Crystal & Symmetry & System & Functional & Remark & Result \\
\hline
MoLi7 & Fm-3m & - & PBE & - & electronic DOS in a window of about ±0.2 eV centered on the Fermi energy 0.469 states/eV per atom; spin polarization near E$_F$ -9.64 %; max. atomic spin moment m$_s$ 2.794 μ_B \\
CdInSeTe & No. 123 & - & PBE+D4 & - & electronic DOS in a window of about ±0.2 eV centered on the Fermi energy 0.227 states/eV per atom; Fermi velocity averaged over the Fermi surface 11.19 10⁵ m/s \\
Ni$_3$PdSi$_4$ & No. 6 & - & PBE & - & electronic DOS in a window of about ±0.2 eV centered on the Fermi energy 0.288 states/eV per atom \\
NiPtSi$_2$ & No. 31 & +0.8% biaxial strain in the (100) plane & PBE & - & electronic DOS in a window of about ±0.2 eV centered on the Fermi energy 0.313 states/eV per atom; energy relative to the unstrained structure 1.119 meV/atom; mean in-plane stress σ$_∥$ (positive = tensile) 1.546 GPa \\
AlCoCu & No. 74 & at 12 GPa & PBEsol & - & electronic DOS in a window of about ±0.2 eV centered on the Fermi energy 0.602 states/eV per atom; spin polarization near E$_F$ -36.77 %; max. atomic spin moment m$_s$ 0.908 μ_B \\
CoGe$_4$Pd & No. 166 & at 10 GPa & WC & - & electronic DOS in a window of about ±0.2 eV centered on the Fermi energy 0.315 states/eV per atom \\
ScZrTaV & Pmm2 & +2.25% biaxial strain in the (001) plane & PBE & - & electronic DOS in a window of about ±0.2 eV centered on the Fermi energy 1.204 states/eV per atom; Fermi velocity averaged over the Fermi surface 2.865 10⁵ m/s; energy relative to the unstrained structure 10.51 meV/atom; mean in-plane stress σ$_∥$ (positive = tensile) 3.717 GPa \\
NbO$_6$SnZr & No. 156 & on the lattice of NbZrTiO6 & PBE & - & electronic DOS in a window of about ±0.2 eV centered on the Fermi energy 0.522 states/eV per atom \\
Ni4GeSi3 & R3 & -2.4% biaxial strain in the (0001) plane & PBEsol & - & electronic DOS in a window of about ±0.2 eV centered on the Fermi energy 0.406 states/eV per atom \\
F$_4$MgPd & No. 65 & +2% biaxial strain in the (010) plane & PW91 & - & electronic DOS in a window of about ±0.2 eV centered on the Fermi energy 0.894 states/eV per atom; energy relative to the unstrained structure 6.236 meV/atom; mean in-plane stress σ$_∥$ (positive = tensile) 3.517 GPa \\
Se$_4$SnV & No. 164 & - & LDA & doubtful: the average over energy may be far from the value at the Fermi level itself, and can even change the other way & electronic DOS in a window of about ±0.2 eV centered on the Fermi energy 0.465 states/eV per atom \\
Co$_6$MoNb & No. 187 & - & PBEsol & - & electronic DOS in a window of about ±0.2 eV centered on the Fermi energy 1.052 states/eV per atom; max. atomic spin moment m$_s$ 0.000 μ_B \\
ordered CoGe$_{0.5}$Si$_{0.5}$ & No. 11 & - & r²SCAN & - & electronic DOS in a window of about ±0.2 eV centered on the Fermi energy 0.290 states/eV per atom; spin polarization near E$_F$ -2.77 %; max. atomic spin moment m$_s$ 0.662 μ_B \\
RuSi$_2$ & No. 225 & - & LDA & - & electronic DOS in a window of about ±0.2 eV centered on the Fermi energy 0.728 states/eV per atom; Fermi velocity averaged over the Fermi surface 5.800 10⁵ m/s \\
WGeV & I4mm & - & PBE & - & electronic DOS in a window of about ±0.2 eV centered on the Fermi energy 0.953 states/eV per atom; Fermi velocity averaged over the Fermi surface 3.295 10⁵ m/s \\
CN$_2$NbTa$_2$ & No. 6 & - & LDA & - & electronic DOS in a window of about ±0.2 eV centered on the Fermi energy 0.226 states/eV per atom \\
palladium ditelluride & No. 164 & +2% uniaxial strain along [1-100] & PBE & - & electronic DOS in a window of about ±0.2 eV centered on the Fermi energy 0.499 states/eV per atom; energy relative to the unstrained structure 1.578 meV/atom; σ (uniaxial, tension positive) 1.185 GPa \\
ReSSe & No. 186 & - & r²SCAN & - & electronic DOS in a window of about ±0.2 eV centered on the Fermi energy 0.697 states/eV per atom \\
CoFeNiPt & No. 47 & +1.5% uniaxial strain along [010], other dimensions held & PBEsol & - & electronic DOS in a window of about ±0.2 eV centered on the Fermi energy 0.738 states/eV per atom; spin polarization near E$_F$ -45.19 %; max. atomic spin moment m$_s$ 2.853 μ_B; energy relative to the unstrained structure 2.376 meV/atom; σ (uniaxial, tension positive) 4.676 GPa \\
HfAl3 & Pm-3m & on the lattice of HfRh3 & SCAN & - & electronic DOS in a window of about ±0.2 eV centered on the Fermi energy 0.379 states/eV per atom \\
NiAs-type AlP & P63/mmc & +1% biaxial strain in the (0001) plane, other dimensions held & r²SCAN & - & electronic DOS in a window of about ±0.2 eV centered on the Fermi energy 0.110 states/eV per atom; energy relative to the unstrained structure 2.691 meV/atom; mean in-plane stress σ$_∥$ (positive = tensile) 2.594 GPa \\
Al$_2$Ge$_2$Sr & No. 164 & - & RPBE & - & electronic DOS in a window of about ±0.2 eV centered on the Fermi energy 0.108 states/eV per atom \\
RbSn2PCl6 & P4/mmm & -2.4% biaxial strain in the (100) plane & PBE & - & electronic DOS in a window of about ±0.2 eV centered on the Fermi energy 1.395 states/eV per atom \\
Al$_4$Ni$_3$Pt & No. 65 & - & rev-vdW-DF2 & - & electronic DOS in a window of about ±0.2 eV centered on the Fermi energy 0.370 states/eV per atom \\